When Sn substituting for As (next to 1 Al and 3 Ga) in Ga3Al3P4As2 (Pm) (1 in 4) is calculated with HSE06 (remark: doubtful), the cell spin magnetic moment is 0.000 μ_B and the largest atomic spin magnetic moment is 0.000 μ_B.
When a Ge-for-B substitution (site 2 of 2) in ZnLiBO3 (P-1) (1 in 8) is calculated with AM05, the cell spin magnetic moment is 1 μ_B and the largest atomic spin magnetic moment is 0.282 μ_B.
When Bi substituting for Se in FrLiHgSe2 (I-4m2) (1 in 10) is calculated with HLE17, the cell spin magnetic moment is 1 μ_B and the largest atomic spin magnetic moment is 0.453 μ_B.
When a Co-for-Ni substitution (site 1 of 3) in Ni9CeMg2 (R-3m) (1 in 36) is calculated with r²SCAN (remark: doubtful), the cell spin magnetic moment is 11.63 μ_B.
When Hf substituting for Mg in geikielite (MgTiO3) (R-3) (1 in 8) is calculated with LDA, the cell spin magnetic moment is 2 μ_B and the largest atomic spin magnetic moment is 0.214 μ_B.
When a Cr-for-vanadium substitution in YVO4 (yttrium orthovanadate) (I41/amd) (1 in 8) is calculated with PBEsol, the cell spin magnetic moment is 1 μ_B and the largest atomic spin magnetic moment is 0.725 μ_B.
When a P-for-O substitution (site 1 of 3) in Lu2Ba2O5 (Ima2) (1 in 20) is calculated with r²SCAN, the cell spin magnetic moment is 1 μ_B and the largest atomic spin magnetic moment is 0.539 μ_B.
When a Ga-for-Ge substitution in SrGeBr4 (C2) (1 in 6) is calculated with r²SCAN+rVV10, the cell spin magnetic moment is 1 μ_B and the largest atomic spin magnetic moment is 0.349 μ_B.
We ran r²SCAN+rVV10 on a Pb-for-Na substitution (4-fold site) in Ga2Na2O2SSe (Pm) (1 in 8) and found that its cell spin magnetic moment is 1 μ_B and its largest atomic spin magnetic moment is 0.265 μ_B.
We ran rev-vdW-DF2 on a Ga-for-Sn substitution in SnHfSe4 (P-3m1) (1 in 6) (remark: doubtful: the moment doesn't fit the electron count, so bands are partly filled on this k-mesh) and found that its cell spin magnetic moment is 0.696 μ_B and its largest atomic spin magnetic moment is 0.066 μ_B.
We ran r²SCAN+D3(BJ)-ATM on Sb substituting for Se (site 1 of 2) in Sn3S4Se2 (P3m1) (1 in 14) and found that its cell spin magnetic moment is 1 μ_B and its largest atomic spin magnetic moment is 0.247 μ_B.
We ran PBEsol on a neutral In antisite on the Ir site in InIrMg2O6 (R3) (40-atom cell) (remark: not the ground state) and found that its cell spin magnetic moment is 8 μ_B and its largest atomic spin magnetic moment is 1.096 μ_B.
We ran vdW-DF on a neutral F-site vacancy (site 2 of 2) in BiRb3F6 (R3) (30-atom cell) and found that its cell spin magnetic moment is 1 μ_B and its largest atomic spin magnetic moment is 0.589 μ_B.
We ran PBEsol on neutral interstitial Cu in AuLaS2 (Pbcm) (32-atom cell) (remark: doubtful) and found that its cell spin magnetic moment is 0.376 μ_B and its largest atomic spin magnetic moment is 0.020 μ_B.
When an O-for-F substitution in K3H2F (Immm) (1 in 5) is calculated with PBEsol, the cell spin magnetic moment is 1 μ_B and the largest atomic spin magnetic moment is 0.612 μ_B.
When a Bi-for-vanadium substitution in ilmenite-type VCuO3 (R-3) (1 in 8) is calculated with PBEsol+U, the cell spin magnetic moment is 2 μ_B and the largest atomic spin magnetic moment is 0.458 μ_B.